intermetallic CoRu<sub>2</sub>Ir<sub>3</sub> (space group P2<sub>1</sub>/m) was studied in r²SCAN, where its N(E<sub>F</sub>) with SOC equals 0.83 per eV per atom and its cohesive energy including spin-orbit coupling equals 5.98 eV/atom.
Within r2SCAN+U, Mn1 O4 Sb1 (space group Pbcn) is found to have a Curie point T<sub>c</sub> of 68 K, a magnetic ordering temperature in the mean-field approximation of 120 K, a paramagnetic Curie–Weiss temperature of 120 K, a magnon bandwidth of 32 meV, a magnon stiffness of 25 meV Å² and an exchange stiffness constant A<sub>ex</sub> of 0.60 pJ/m.
Within r²SCAN, intermetallic Sc<sub>4</sub>Pd<sub>5</sub>Al (space group P4/mmm) is found to have a width of the hyperbolic frequency range of 0.00 eV and an avg. Im ε<sub>inter</sub> for λ from 800 to 2500 nm of 19.
intermetallic LaCu<sub>3</sub>Au<sub>2</sub> (space group P6/mmm) was studied in r²SCAN, where its average La Bader charge equals 1.63 e, its average Cu Bader charge equals -0.01 e and its average Au Bader charge equals -0.80 e.
intermetallic Ca<sub>2</sub>LaCo<sub>4</sub>Ga<sub>2</sub> (space group C2/m) was studied in r²SCAN, where its K<sub>0</sub> equals 67 GPa.
Within r²SCAN, intermetallic Sc<sub>6</sub>IrPd<sub>5</sub> (space group Cmmm) is found to have a Sc–Ir nearest-neighbor distance of 2.80 angstrom and a Sc–Pd nearest-neighbor distance of 2.82 angstrom.
BaCoAs2 (space group Fmm2) was studied in r²SCAN, where its formation energy equals -0.71 eV/atom.
Within r²SCAN, delta-Y<sub>2</sub>S<sub>3</sub> is found to have an average Y Bader charge of 2.05 e and an average S Bader charge of -1.36 e.
Within r²SCAN, Cs2RbFe(CN)6 (space group P21/c) is found to have a fully spin-polarised energy range at the top of the valence band of 0.60 eV and an absolute difference between majority- and minority-spin CBM energies of 3.21 eV.
Within r²SCAN, intermetallic Pd<sub>6</sub>PtZn<sub>2</sub> (space group P4<sub>2</sub>/mnm) is found to have an average Bader volume per Pd atom of 15.4 Å^3, an average Bader volume per Pt atom of 17.5 Å^3 and an average Bader volume per Zn atom of 10.9 Å^3.
Within r2SCAN+rVV10, C12H10Cl2HgN4 (space group P-1) is found to have an energy above hull (E<sub>hull</sub>) of 284 meV atom⁻¹, a cohesive energy of 4.82 eV/atom, a calculated density of 2.43 g/cm^3 and a formation energy per atom including spin-orbit coupling of -0.047 eV/atom.
Within r2SCAN+rVV10 shifted to the HSE06 gap, C10H5ClO3 (space group P-1) is found to have a direct-transition absorption onset at α = 1 × 10⁴ cm⁻¹ of 4.47 eV, a calculated absorption onset energy minus bandgap of 0.61 eV, a direct-transition absorption onset at α = 10 × 10⁴ cm⁻¹ of 4.71 eV, an absorption coefficient at 589 nm from direct transitions of 0.00 per μm and an ideal solar conversion efficiency of a 0.5 micron thick PV cell without phonon-assisted absorption of 0.0 %.
intermetallic SrCaInSn (space group F-43m) was studied in r²SCAN, where its calculated electronic band gap equals 0.00 eV.
Y3FeCo8 (space group R-3m) was studied in r²SCAN, where its volume equals 14.8 A^3/atom.
K<sub>2</sub>S<sub>5</sub> (potassium sulfide) (space group P2<sub>1</sub>2<sub>1</sub>2<sub>1</sub>) was studied in r2SCAN+rVV10, where its electron density-of-states effective mass equals 2.2 m0, its effective conduction band density of states (300 K) equals 8.4e+19 cm⁻³, its ΔE to next CB equals 0.02 eV, its hole effective mass equals 4.1 m0, its m<sub>dh</sub>* equals 5.3 m0 and its VB effective density of states at 300 K equals 3.1e+20 cm⁻³.
Within r2SCAN+U+rVV10, I12 K4 O1 Ti4 (space group Cm) is found to have an elastic constant C<sub>11</sub> of 31.4 GPa, an elastic constant C<sub>12</sub> of 9.5 GPa, an elastic constant C<sub>13</sub> of 12.5 GPa, an elastic constant C<sub>22</sub> of 27.4 GPa, an elastic constant C<sub>23</sub> of 9.2 GPa and an elastic constant C<sub>33</sub> of 30.7 GPa.